According to r²SCAN, largely disordered NiSc on amorphous HfO2 with 2 O/nm² between them (remark: a learned potential made the glass) has a workfunction of the detached gate metal of 3.481 eV and an unrelaxed W_sep of 4.155 J/m2.
According to r2SCAN+rVV10 with HSE06 band edges, a film of Mg(0001) on valentinite-structured Sb₂O₃(100) has a Schottky barrier Φn of 0.58 eV.
According to r2SCAN+rVV10, cubic CdS(100) on cubic CdSe(100), lattice match 4 has a work of separation of 1.86 J/m2, a distance between the closest film and substrate atoms of 2.55 Å and an interfacial dipole of 0.17 eV.
According to HSE06 with spin–orbit coupling, the interface of ZnSe with Zn₀.₇₅Cd₀.₂₅Se, pseudomorphic on ZnSe(001) has a barrier height for electrons going from the first layer to the second layer of -0.282 eV, a barrier height for holes going from the first layer to the second layer of -0.063 eV, a theoretical Eg(first layer) of 2.323 eV and a theoretical Eg(second layer) of 1.978 eV.
At the r2SCAN with HSE06 band edges level, a MoIr₃/Si(110) Schottky contact (remark: this method failed its lab check) shows a Schottky barrier Φn of 0.55 eV and a Schottky barrier Φp of 0.57 eV.
At the HSE level, Fd-3m Si(100) on Fd-3m Ge(100), fit 2 shows a barrier height for holes going from the film to the substrate of -0.80 eV. When the interface of Si with Ge is measured, the valence band offset is 0.74 eV (Ge's edge is the higher, (100) face, pseudomorphic, strained Ge on Si substrate; derived using calculated deformation potentials, core-level photoemission).
At the r2SCAN with HSE06 band edges level, an YPt₃/Ge(001) Schottky contact (remark: this method failed its lab check) shows a Schottky barrier Φn of 0.68 eV and a Schottky barrier Φp of -0.03 eV.
According to r2SCAN+rVV10, tetragonal TiAl₃(001) on hexagonal WSe₂(0001) (remark: this method failed a lab check: work of separation) has a work of separation of 0.81 J/m2.
At the r2SCAN+rVV10 level, a film of Cu(001) on fluorite-structured CaF₂(111) (remark: this method failed a lab check: a work of adhesion's change between two substrates) shows a work of separation of 0.46 J/m2, a Wad (capped at 2γ_metal) of 0.46 J/m2 and an equilibrium contact angle of 141 degrees. Experimentally, Cu on CaF2 has a work of adhesion of 0.3 J/m² (1593 K, liquid metal, in helium, contact angle).
At the r²SCAN level, Sb-doped NiGe(212)/Ge(001) interface (Sb on Ge site) (1.55·10¹⁴ at./cm²) (remark: the contact is strongly strained; an idealized interface; this method failed its lab check) shows an energy difference ΔE for Ge-site substitution in bulk-like Ge, measured from the main interface site of 1.13 eV, a substitutional impurity energy in the seventh atomic plane of germanium, referenced to the principal interface site of 0.93 eV, an E_rel (substitutional, Ge atomic layer 3, main interface site = 0) of 0.41 eV, an energy difference ΔE (substitutional site in the 2nd Ge atomic plane minus main interfacial site) of 0.19 eV, a relative energy when substituting for Ge in the first Ge atomic layer (main interface site = 0) of 0.00 eV and an E_rel (replacing Ge, NiGe atomic layer 3, ref. main interface site) of 0.23 eV.
According to r2SCAN+rVV10, a film of Os(0001) on rock salt-structured CaO(001) has an equilibrium interface separation deq of 2.47 Å.
At the r2SCAN with HSE06 band edges level, a Sc₃Si₅/Si(110) Schottky contact, with interfacial Sn (remark: this method failed its lab check) shows a Schottky barrier Φn of 0.64 eV and a Schottky barrier Φp of 0.48 eV.
At the r2SCAN+rVV10 with HSE06 band edges level, a cubic LaRh₂(110) contact to monoclinic Cu₂GeSe₃(010) (remark: this method failed a lab check: a barrier's change between two metals on one substrate) shows a Schottky barrier Φn of -0.09 eV and a Schottky barrier Φp of 0.57 eV.
According to r2SCAN+rVV10, tetragonal Ni₂B(101) on hexagonal MoP(101̄0) has a work of separation of 3.55 J/m2, a shortest nearest-neighbor distance across the interface of 1.98 Å and a work function difference (film minus the substrate) of -0.39 eV.
According to r2SCAN+rVV10 with HSE06 band edges, CuZn(110) on TiO2(110) (brookite structure) has a Schottky barrier Φn of 0.46 eV.
At the r2SCAN with HSE06 band edges level, a Nb₃Ga₂/Ga₂AsSb(110) Schottky contact (remark: this method failed its lab check) shows a Schottky barrier Φn of 0.07 eV and a Schottky barrier Φp of 0.34 eV.